First-principles data

According to GGA-PBE, monoclinic PdNi₂ [C2/c, No. 15] has a DOS near EF (about ±0.2 eV) of 1.581 states/eV per atom, a spin polarization P close to the Fermi level of -79.52 % and a highest spin moment of any atom of 0.754 μB.
According to GGA-PBEsol, Au2SnBi [P-6m2] has a DOS near EF (about ±0.2 eV) of 0.421 states/eV per atom, an orientationally averaged unscreened plasma frequency of 7.174 eV, an ωp (basal plane) of 7.479 eV, a bare c-axis plasma frequency ωp,c of 6.521 eV, a bulk resistivity × MFP, directional mean of 11.00 10⁻¹⁶ Ω m² and a basal-plane ρλ of 10.28 10⁻¹⁶ Ω m².
According to DFT-LDA, trigonal Ge₂Al₂Te₅ [P3̄m1, No. 164] (on the lattice of Ge2Ga2Te5) (remark: doubtful) has a DOS near EF (about ±0.2 eV) of 0.136 states/eV per atom.
At the GGA-PBEsol level, rhombohedral Ru₂RhNiAl₄ [R3̄m, No. 166] (-3% uniaxial strain along [0001]) shows a DOS near EF (about ±0.2 eV) of 0.190 states/eV per atom.
At the GGA-PBEsol level, cubic W [Im3̄m, No. 229] shows a DOS near EF (about ±0.2 eV) of 0.451 states/eV per atom and an average band velocity magnitude at EF of 8.234 10⁵ m/s.
According to GGA-PBE, cubic TaC [F4̄3m, No. 216] has a DOS near EF (about ±0.2 eV) of 0.361 states/eV per atom, an average band velocity magnitude at EF of 6.927 10⁵ m/s, a VRH shear modulus G of 80.93 GPa, an E_Hill of 216.8 GPa, an elastic stiffness c11 of 324.4 GPa and an elastic stiffness c12 of 175.7 GPa. Experiment gives TaC (Fm-3m) a shear modulus of 221 GPa and a Young's modulus of 560 GPa.
At the GGA-PBE level, Eu2GaAl3 [R-3m] (-2.25% biaxial strain in the (0001) plane, other dimensions held) (remark: doubtful) shows a DOS near EF (about ±0.2 eV) of 1.088 states/eV per atom and a spin polarization P close to the Fermi level of 63.40 %.
According to DFT-LDA, a freestanding sheet of ordered ZrS₀.₅Se₁.₅ (on the lattice of Mo2SSe3) (remark: doubtful) has a DOS near EF (about ±0.2 eV) of 0.557 states/eV per atom.
At the GGA-PBE level, monoclinic Mo₂PtNiSi₄ [Pm, No. 6] shows a DOS near EF (about ±0.2 eV) of 0.320 states/eV per atom.
According to GGA-PBEsol, tetragonal LiBe₂SiGe [P4/nmm, No. 129] (-1% biaxial strain in the (001) plane) (remark: doubtful) has a DOS near EF (about ±0.2 eV) of 0.200 states/eV per atom.
At the rev-vdW-DF2 level, PbZrNAs [P3m1] (at 1 GPa) shows a DOS near EF (about ±0.2 eV) of 0.411 states/eV per atom and an average band velocity magnitude at EF of 6.997 10⁵ m/s.
According to GGA-PBE, tetragonal WSi₂ [I4/mmm, No. 139] (-3.6% biaxial strain in the (001) plane) has a DOS near EF (about ±0.2 eV) of 0.124 states/eV per atom, a strain energy of 60.78 meV atom⁻¹ and an average of the two in-plane principal stresses (tension taken as positive) of -20.81 GPa.